Within DFT (PBE), HfZrBa2O6 (Fm-3m) (remark: without LO-TO splitting) is found to have a highest phonon wavenumber at q = 0 (without LO–TO splitting) of 780 cm^-1. Fe2InO4 (R-3m) (+1.5% biaxial strain in the (0001) plane) was studied in PET-OMat-S (machine-learned potential), where its elastic strain energy equals 4.344 meV/atom and its mean in-plane normal stress in the tension-positive convention equals 3.682 GPa.